DFT results

Formula	Space group	Case	Method	Result
ordered In0.25Ga0.25Al0.5Sb	P1, No. 1	Cm-ordered, unlike-pair fraction 54%	DFT (PBEsol)	energy relative to the Cm order with 46% unlike pairs 1.740 meV/atom
TiNiSi	P-62m	-	SevenNet-0 (machine-learned potential)	lowest optical phonon at the zone centre (negative if imaginary) 123.2 cm⁻¹